First-principles data

Q: What does r2SCAN give for a free-standing 1.44 nm thick (110) film of RuSi (Pm-3m) (7 atomic layers, 300 K, current along [001]) (remark: not checked against measurements)?
A: The ballistic conductance per unit width G/W is 12.6 G₀/nm, the area-normalized ballistic conductance is 0.679 ×10¹⁵ S/m², the specific ballistic conductance (G/A) divided by its bulk value is 1.57 and the ratio of electrical conductivity to that of the bulk for a common constant relaxation time is 1.12.